- clean, unfunctionalized surface of amorphous HfO2, reaction Ru(tmm)(CO)3 → Ru(tmm)(CO)2* + CO (Ru(tmm)(CO)3 = tricarbonyl(trimethylenemethane)ruthenium) at a full inhibitor layer of aniline (bound by aniline → C6H6N* + H*; 1.7 per nm²), 1.19 nm² supercell: r2SCAN+rVV10 (remark: an unconfirmed saddle; one patch of a glass that a learned potential made) Bader charge of the reacting O atom at the transition state -1.29 e, Bader charge of the reacting Ru atom at the transition state 0.88 e, Bader charge of the reacting C atom at the transition state 1.13 e
- TiN (100), bare, Mo(CO)6 adsorbed on a full inhibitor layer of trimethoxy(phenyl)silane (bound by SiPh(OMe)3 → SiC8H11O2* + CH3O*; 1.1 per nm²), 1.78 nm² slab cell, gas phase at 10 Pa: transition-state theory on rev-vdW-DF2//r2SCAN+rVV10 (remark: not checked against measurements; with estimated vibrations) log10 of the equilibrium fractional coverage by the intact molecule, ignoring reactions (250 °C) -7.0
- amorphous SiO2 with 4.1×10¹⁴ OH/cm², reaction Co(CO)3(NO) → Co(CO)2(NO)* + CO at a full inhibitor layer of (dimethylamino)trimethylsilane (bound by SiMe3(NMe2) + H* → SiC3H9* + C2H7N; 2.8 per nm²), less one molecule per cell,, 1.45 nm² slab cell, gas phase at 10 Pa: transition-state theory on optB88-vdW//r2SCAN+rVV10 (remark: not checked against measurements; from a constrained structure, not a true saddle; one patch of a glass that a learned potential made; the slab has a lower form; with estimated vibrations) log10 of the net rate per site in s⁻¹, ignoring competing reactions (150 °C) -8.7, log10 of the net rate per site in s⁻¹, ignoring competing reactions (250 °C) -6.9, log10 of the net rate per site in s⁻¹, ignoring competing reactions (350 °C) -5.7
- amorphous Si3N4 with 4.3 NH2 and 4.3 NH per nm², carrying the product of RuCpEt(CO)2 → RuC9H10O2* (with new covalent bonds), reaction Ru(C5H5)Et(CO)2* + H2 → RuHEt(CO)2* + CpH, 1.16 nm² slab cell, gas phase at 10 Pa: transition-state theory on ωB97M-V//r2SCAN+rVV10 (remark: not checked against measurements; its edge-sharing tetrahedra may be unusually reactive; one patch of a glass that a learned potential made; the reference surface relaxed to a lower form; the slab has a lower form) Arrhenius activation energy of the reaction from the adsorbed state (250 °C) 2.12 eV, log10 of the rate constant of the reaction from the adsorbed state in s⁻¹ (250 °C) -9.2, log10 of the reverse rate constant in s⁻¹ (250 °C) 6.9, Arrhenius activation energy of desorption of the gaseous product (250 °C) 0.65 eV, log10 of the rate constant of desorption of the gaseous product in s⁻¹ (250 °C) 11.2, log10 of the reaction probability per collision (250 °C) -22.0